Computed values

Formula	Space group	Functional	Remark	Result
Sc3Ga3Al2	#63	r2SCAN	-	states at the Fermi level 0.62 per eV per atom
SrCu4Si	#65	r2SCAN	-	mean Bader charge (Sr) 1.34 e; mean Bader charge (Cu) -0.26 e; mean Bader charge (Si) -0.31 e
ScNb2Rh9	#123	r2SCAN	-	resistivity times mean free path along worst axis 11.8 ×10⁻¹⁶ Ω m²
YHf3Rh4	#166	r2SCAN	-	reflectance (450 nm) 39 %; reflectance (550 nm) 48 %; reflectance (633 nm) 54 %; reflectance (650 nm) 55 %
NaIrIO6	#149	r2SCAN	-	mean electron mass 7.40 m_e
UI2Cl	#63	r2SCAN+rVV10	-	mean electron mass 0.74 m_e
K8H3Br4Cl	#166	HSE06	-	calculated band gap 4.9 eV
CoGeOS	#11	r2SCAN+rVV10	-	mean electron mass 1.90 m_e
La5ZnSi3	#189	r2SCAN	-	nearest neighbours (Zn–Zn) 2.68 Å; nearest neighbours (La–Si) 3.08 Å; nearest neighbours (La–Zn) 3.08 Å; nearest neighbours (La–La) 3.14 Å
Ca2Pd2Ag3	#12	r2SCAN	-	elastic constant (C11) 103 GPa; elastic constant (C12) 57.5 GPa; elastic constant (C13) 56.1 GPa; elastic constant (C22) 96.1 GPa; elastic constant (C23) 63.0 GPa; elastic constant (C33) 94.4 GPa
YCr4Al8	#139	r2SCAN	-	shear modulus 86.2 GPa; Young's modulus 200 GPa; Poisson ratio 0.16; density 4.04 g/cm³; hydrostatic bulk modulus 97.2 GPa; universal anisotropy index 0.06
Cs2RhBr2F4	#139	r2SCAN+rVV10	-	effective density of valence states at 300 K 9.8e+19 per cm³; distance to the next valence band of its spin 0.00 eV; distance to the valence top of the other spin 0.17 eV
CaTi8S16	#164	r2SCAN+rVV10	metallic, and in good metals electrons carry most of the heat	bulk over shear modulus 1.50; longitudinal sound speed 5.34 km/s; transverse sound speed 3.17 km/s; mean sound speed 3.51 km/s; Debye temperature 384 K; minimum lattice thermal conductivity 0.88 W/(m K)
RbLiPdF6	P312	r2SCAN	-	nearest neighbours (Pd–F) 1.92 Å; nearest neighbours (Li–F) 2.04 Å; nearest neighbours (Rb–F) 2.77 Å
CaZn2GaAl	#44	r2SCAN	-	nearest neighbours (Zn–Ga) 2.47 Å; nearest neighbours (Zn–Al) 2.57 Å; nearest neighbours (Zn–Zn) 2.57 Å; nearest neighbours (Ca–Ga) 3.16 Å
C38H30Ge2O2Pt	#2	r2SCAN+rVV10	-	quadrupole coupling size (O) 2.21 MHz; highest NQR line (O) 0.653 MHz